## AgCuCdSiTe4 (I-4, no. 82), temperature: 600, bands: hse06, carriers: electrons, doping: 19
strained cells' levels (r²SCAN, without spin-orbit coupling) results
electron deformation potential: 5.9 eV

## InTeS (P21/c)
strained cells' levels (r²SCAN, without spin-orbit coupling) results
electron deformation potential: 4.1 eV

## orthorhombic germanium selenide
strained cells' levels (r²SCAN, without spin-orbit coupling) results
electron deformation potential: 5.0 eV

## Ca3Cu2(AsO4)4 (P1, no. 1)
strained cells' levels (r²SCAN, without spin-orbit coupling) results
electron deformation potential: 1.0 eV